{"compound": "rhombohedral Pb₂HgSn₂S₅", "space_group": "R3̄m, no. 166", "method": "r²SCAN", "hole mass (harmonic mean over directions) [m_e]": 0.387}
{"compound": "rhombohedral RbBrCl₂", "space_group": "R3̄m, no. 166", "method": "vdW-DF-cx", "hole mass (harmonic mean over directions) [m_e]": 1.849, "shear modulus (Hill average) [GPa]": 7.52, "Young's modulus (Hill average) [GPa]": 18.99, "elastic constant C11 [GPa]": 24.37, "elastic constant C12 [GPa]": 9.72}
{"compound": "RbMgBi", "space_group": "P4/nmm", "method": "GGA-PBEsol", "hole mass (harmonic mean over directions) [m_e]": 0.397, "shear modulus (Hill average) [GPa]": 12.70, "Young's modulus (Hill average) [GPa]": 31.43, "elastic constant C11 [GPa]": 47.27, "elastic constant C12 [GPa]": 7.08}
{"compound": "monoclinic K₂GaCoO₄", "space_group": "Pm, no. 6", "method": "GGA-PBEsol", "remark": "doubtful", "hole mass (harmonic mean over directions) [m_e]": 6.134}
{"compound": "tetragonal RbCs₂TeH", "space_group": "P4/mmm, no. 123", "method": "LMBJ", "hole mass (harmonic mean over directions) [m_e]": 0.919}
{"compound": "orthorhombic Pb₂CdSSe₂", "space_group": "Imm2, no. 44", "method": "r²SCAN", "remark": "doubtful", "hole mass (harmonic mean over directions) [m_e]": 0.306}
{"compound": "monoclinic LaInF₄", "space_group": "C2/c, no. 15", "method": "GGA-PBEsol", "remark": "doubtful", "hole mass (harmonic mean over directions) [m_e]": 1.422}
{"compound": "orthorhombic NaScH₄", "space_group": "Cmcm, no. 63", "method": "optB88-vdW", "remark": "doubtful", "hole mass (harmonic mean over directions) [m_e]": 1.405}